DFT results

According to r2SCAN+rVV10, bare Nb(110) following sulfur adsorption, 19.6 × 10¹⁴ cm⁻² S added (surface unit cell of 0.92 nm²) (remark: a rebuilt layer, which a real surface needn't reach; from a provisional projection) has an ICOHP_avg,before of retained Nb–Nb back bonds for surface Nb that ends up bonded to 2 added S of -1.87 eV and a mean ICOHP of the intact Nb–Nb back bonds after modification, for surface Nb bonded to 2 added S of -1.56 eV.